DFT results

## tetragonal Fe2B (I4/mcm, No. 140)
DFT (PBE) results
energy of formation: -0.3 eV per atom
measured: formation enthalpy = -17 kcal/mol (298 K)